Calculated properties

Q: What does r²SCAN give for Ga₄In₃Sb₇ (#1)?
A: The lattice constant a is 4.462 Å, the lattice constant b is 7.725 Å and the lattice constant c is 13.41 Å.

Task: estimate the r²SCAN result for a Ta_Zr center in Co₄NbZr (#216) (1-in-4 replacement).
Answer: lattice constant a 6.839 Å, mean distance from the doped site to its 16 nearest neighbours 2.835 Å and change in volume per atom -0.860 %

Q: What does GGA-PBEsol give for a Mn_Co center (next to 2 Co, 2 Fe, 6 Ni and 2 Pt) in Co₃FeNi₃Pt (#10) (1-in-12 replacement)?
A: The lattice constant a is 5.038 Å, the lattice constant b is 3.517 Å, the lattice constant c is 5.075 Å, the mean distance from the doped site to its 12 nearest neighbours is 2.539 Å and the change in volume per atom is 0.552 %.

Q: What does GGA-PBEsol give for a (110) film of Sc5NiAg4 (about 9 Å thick (on the ordered crystal's own axes))?
A: The lattice constant a is 4.632 Å, the lattice constant b is 17.26 Å, the mean distance to the nearest neighbour is 2.735 Å and the height between the outermost atoms is 7.335 Å.

Q: What does GGA-PBEsol give for Na substituting for Ag (site 1 of 2) in 4H-Ag (P63/mmc) (1 in 36)?
A: The lattice constant a is 2.880 Å, the lattice constant c is 9.342 Å, the mean distance from the doped site to its 12 nearest neighbours is 2.899 Å and the change in volume per atom is 0.537 %.

Q: What does GGA-PBEsol give for a Sn_Al center (10-fold site) in Al₄Fe₃ (#12) (dopant: Sn, 4.17%)?
A: The lattice constant a is 10.00 Å, the lattice constant b is 7.468 Å, the lattice constant c is 7.708 Å, the mean distance from the doped site to its 10 nearest neighbours is 2.749 Å and the change in volume per atom is 1.109 %.

Q: What does HSE give for Cu substituting for Si in Mg2SiO4 (Cmc21) (1 in 6)?
A: The lattice constant a is 2.780 Å, the lattice constant b is 9.410 Å, the lattice constant c is 9.362 Å, the mean distance from the doped site to its 6 nearest neighbours is 1.918 Å and the change in volume per atom is 1.209 %.

Q: What does HSE give for Zr substituting for Ta in KTaO3 (C2/m) (1 in 6)?
A: The lattice constant a is 10.81 Å, the lattice constant b is 3.861 Å, the lattice constant c is 7.551 Å, the mean distance from the doped site to its 6 nearest neighbours is 2.108 Å and the change in volume per atom is 2.228 %.